2H-MoSSe in P63mc; rev-vdW-DF2; c44 19.41 GPa; ν_VRH 0.198
intermetallic VRe7 in P4/mmm, No. 123; PET-OMat-S (machine-learned potential); c44 146.0 GPa; ν_VRH 0.361; longitudinal wave velocity of the polycrystalline aggregate 4.910 km/s; transverse acoustic velocity vT in polycrystalline form 2.292 km/s; Debye temperature from elastic constants 312.1 K
CsKZn2P2 (cesium potassium zinc phosphide) in P-3m1, No. 164; PET-OMat-S (machine-learned potential); c44 12.93 GPa; ν_VRH 0.232; longitudinal wave velocity of the polycrystalline aggregate 4.199 km/s; transverse acoustic velocity vT in polycrystalline form 2.481 km/s; Debye temperature from elastic constants 272.5 K
Ga2In5SbN8 in P3m1, No. 156; MACE-MPA-0 (machine-learned potential); c44 5.09 GPa; ν_VRH 0.419
Al2Ga5P3Sb4 in R3m, No. 160; MACE-MPA-0 (machine-learned potential); c44 26.40 GPa; ν_VRH 0.290; estimated Vickers hardness (empirical correlation) 4.355 GPa; longitudinal wave velocity of the polycrystalline aggregate 4.640 km/s; transverse acoustic velocity vT in polycrystalline form 2.521 km/s; Debye temperature from elastic constants 283.8 K
RuCs2Cl5Br in I4mm, No. 107; PET-OMat-S (machine-learned potential); c44 6.82 GPa; ν_VRH 0.263; longitudinal wave velocity of the polycrystalline aggregate 2.189 km/s; transverse acoustic velocity vT in polycrystalline form 1.241 km/s; Debye temperature from elastic constants 127.8 K
In5Ga2AsSb6 in R3m; PET-OMat-S (machine-learned potential); c44 16.73 GPa; ν_VRH 0.284; estimated Vickers hardness (empirical correlation) 2.917 GPa; longitudinal wave velocity of the polycrystalline aggregate 3.459 km/s; transverse acoustic velocity vT in polycrystalline form 1.900 km/s; Debye temperature from elastic constants 195.3 K
OsLaSbO6 in P312, No. 149; CHGNet 0.3.0 (machine-learned potential); c44 27.86 GPa; ν_VRH 0.379; longitudinal wave velocity of the polycrystalline aggregate 4.215 km/s; transverse acoustic velocity vT in polycrystalline form 1.858 km/s; Debye temperature from elastic constants 257.6 K
intermetallic Ti5Ru3 in P4/mmm, No. 123; PET-OMat-S (machine-learned potential); c44 73.29 GPa; ν_VRH 0.287; longitudinal wave velocity of the polycrystalline aggregate 6.128 km/s; transverse acoustic velocity vT in polycrystalline form 3.347 km/s; Debye temperature from elastic constants 449.3 K
intermetallic MoFe5 in P-62m, No. 189; MACE-MPA-0 (machine-learned potential); c44 24.68 GPa; ν_VRH 0.415
intermetallic Au4Cu3 in I4/mmm, No. 139; EAM (force field) (remark: doubtful: it relaxed to a cell whose proportions differ from the given one's by over 8%); c44 62.55 GPa; ν_VRH 0.395; longitudinal wave velocity of the polycrystalline aggregate 3.476 km/s; transverse acoustic velocity vT in polycrystalline form 1.449 km/s; Debye temperature from elastic constants 198.4 K
Fe5BSi2 in I4/mcm, No. 140; PET-OMat-S (machine-learned potential); c44 65.31 GPa; ν_VRH 0.277; longitudinal wave velocity of the polycrystalline aggregate 6.639 km/s; transverse acoustic velocity vT in polycrystalline form 3.687 km/s; Debye temperature from elastic constants 561.6 K
Al8PAs4Sb3 in R3m; PET-MAD-S 1.6 (machine-learned potential); c44 31.75 GPa; ν_VRH 0.260; estimated Vickers hardness (empirical correlation) 5.277 GPa; longitudinal wave velocity of the polycrystalline aggregate 5.332 km/s; transverse acoustic velocity vT in polycrystalline form 3.037 km/s; Debye temperature from elastic constants 343.8 K
ordered Mg0.25Hg0.75S in R3m, No. 160; PET-OMAD-S (machine-learned potential); c44 12.98 GPa; ν_VRH 0.384; longitudinal wave velocity of the polycrystalline aggregate 3.479 km/s; transverse acoustic velocity vT in polycrystalline form 1.509 km/s; Debye temperature from elastic constants 174.5 K
intermetallic Ag2Cu5 in I4/mmm, No. 139, I4/mmm symmetry prior to optimization; EAM (force field); c44 66.24 GPa; ν_VRH 0.353; longitudinal wave velocity of the polycrystalline aggregate 4.565 km/s; transverse acoustic velocity vT in polycrystalline form 2.174 km/s; Debye temperature from elastic constants 307.1 K
Hf3Ta3GeSi2 in P-62m, No. 189; PET-OMat-S (machine-learned potential); c44 84.85 GPa; ν_VRH 0.298; longitudinal wave velocity of the polycrystalline aggregate 4.668 km/s; transverse acoustic velocity vT in polycrystalline form 2.504 km/s; Debye temperature from elastic constants 318.5 K